GFN1-xTB (tight binding) predicts that Pt5Se2S2 in Pc (remark: doubtful: it includes the strain energy of another functional's geometry) has a mixing energy relative to Pt5Se4 and Pt5S4 in the P21/c structure of -3.580 meV per atom.